Simulation summary

Calculations on AlRh2Li (Fm-3m) with GAM (remark: without LO-TO splitting) yield an ω_max(Γ) of 472 cm^-1.

With GGA-PBEsol, we obtain for Gd2Si2O7 (gadolinium disilicate) (C2/m) (external pressure of 20 GPa) (remark: without LO-TO splitting) an ω_max(Γ) of 1042 cm^-1.

With r2SCAN+D3(BJ)-ATM, we obtain for Zn2AlGa3O8 (R-3m) (remark: without LO-TO splitting) an ω_max(Γ) of 730 cm^-1.

Calculations on Pb2CaF6 (Immm) (lattice parameters set to SrPb2F6 values) with GGA-PBEsol (remark: without LO-TO splitting) yield an ω_max(Γ) of 309 cm^-1.

Calculations on Sr4SiGeO8 (F222) ([100]–[001] shear strain: +0.75%) with PET-OMat-S (machine-learned potential) (remark: without LO-TO splitting) yield an ω_max(Γ) of 845 cm^-1.

With GGA-PBEsol, we obtain for InAl2P2As (I-4m2) (-1.2% uniaxial strain along [110]) (remark: without LO-TO splitting) an ω_max(Γ) of 421 cm^-1.

Calculations on OsGa (Pm-3m) (on the lattice of FeGa) with HSE (remark: without LO-TO splitting) yield an ω_max(Γ) of 203 cm^-1.

Calculations on ZrHfY4N6 (C2/m) (biaxially strained by -3.6% in the (001) plane, cell otherwise fixed) with GGA-PBEsol (remark: without LO-TO splitting) yield an ω_max(Γ) of 620 cm^-1.